Calculated properties

## amorphous In-Zn oxide (In:Zn = 1:3), O atom (bonded to 2 In and 2 Zn; 3.79 Å from the defect) at an O vacancy holding one H (charge +1; as H on metal; the missing O was bonded to 1 In and 3 Zn; nearest metals Zn at 2.0 Å, Zn at 2.1 Å, In at 2.4 Å, Zn at 2.8 Å and Zn at 3.4 Å)
LAK on r2SCAN geometries results
remark: such values missed their lab check; a learned potential made the glass
quadrupole coupling C_Q of ¹⁷O: 1.08 MHz

## a-InZnO (In:Zn = 2:1), O atom (bonded to 4 Zn; 2.75 Å from the defect) at interstitial H (charge +1; as a hydroxyl; nearest metals Zn at 2.4 Å, Zn at 2.5 Å, Zn at 2.5 Å, In at 2.8 Å and Zn at 2.9 Å)
DFT (r2SCAN) results
remark: such values missed their lab check; a learned potential made the glass
quadrupole coupling C_Q of ¹⁷O: -1.32 MHz
field-gradient asymmetry η: 0.28

## a-GaZnO (Ga:Zn = 2:1), O atom (bonded to 2 Ga and 1 Zn at 1.89 to 1.90 Å), melt-quench model no. 8, without defects
LAK on r2SCAN geometries results
remark: such values missed their lab check; a learned potential made the glass
quadrupole coupling C_Q of ¹⁷O: 5.38 MHz

## amorphous In-Ga-Zn-O (In:Ga:Zn = 2:3:1), O atom (bonded to 1 In, 2 Ga and 1 Zn; 2.68 Å from the defect) at an O vacancy holding two H (charge 0; as two H on metals; the missing O was bonded to 1 In and 2 Ga; nearest metals In at 1.9 Å, Ga at 2.0 Å, Ga at 2.5 Å, Ga at 3.2 Å and Ga at 3.6 Å)
LAK on r2SCAN geometries results
remark: such values missed their lab check; a learned potential made the glass; includes a lasting rearrangement of the glass
quadrupole coupling C_Q of ¹⁷O: -2.21 MHz

## a-GaZnO (Ga:Zn = 1:5), O atom (bonded to 1 Ga and 3 Zn; 3.23 Å from the defect) at an O vacancy holding two H (charge 0; as two H on metals; the missing O was bonded to 1 Ga and 3 Zn; nearest metals Ga at 1.6 Å, Zn at 2.1 Å, Zn at 2.2 Å, Zn at 3.0 Å and Zn at 3.5 Å)
LAK on r2SCAN geometries results
remark: such values missed their lab check; a learned potential made the glass; includes a lasting rearrangement of the glass
quadrupole coupling C_Q of ¹⁷O: 1.44 MHz

## a-InZnO (In:Zn = 1:5), O atom (bonded to 2 In and 2 Zn; 3.02 Å from the defect) at an O vacancy holding one H (charge +1; as H on metal; the missing O was bonded to 4 Zn; nearest metals Zn at 1.9 Å, Zn at 2.0 Å, Zn at 2.1 Å, Zn at 2.1 Å and Zn at 3.5 Å)
DFT (r2SCAN) results
remark: such values missed their lab check; a learned potential made the glass
quadrupole coupling C_Q of ¹⁷O: 2.54 MHz
field-gradient asymmetry η: 0.65

## a-InGaO (In:Ga = 1:1), O atom (bonded to 2 In and 1 Ga; 3.47 Å from the defect) at interstitial H (charge -1; as a hydroxyl; nearest metals Ga at 2.3 Å, In at 2.6 Å, In at 2.7 Å, Ga at 2.7 Å and Ga at 2.7 Å)
LAK on r2SCAN geometries results
remark: such values missed their lab check; a learned potential made the glass; metals trap two of the electrons, and in HSE06 such forms are almost never as stable as charge +1; includes a lasting rearrangement of the glass
quadrupole coupling C_Q of ¹⁷O: 2.73 MHz

## amorphous In-Ga-Zn oxide (In:Ga:Zn = 4:1:1), O atom (bonded to 2 In, 1 Ga and 1 Zn at 2.00 to 2.24 Å), defect-free, quenched sample 6
LAK on r2SCAN geometries results
remark: such values missed their lab check; a learned potential made the glass
quadrupole coupling C_Q of ¹⁷O: -3.02 MHz